Calculated properties

1. Rb4U3S10 in Cmmm: r2SCAN+rVV10 fully spin-polarised energy range at the top of the valence band 0.03 eV, absolute difference between majority- and minority-spin CBM energies 0.02 eV
2. PuNF in P4/nmm: r²SCAN fully spin-polarised energy range at the top of the valence band 1.12 eV, absolute difference between majority- and minority-spin CBM energies 1.11 eV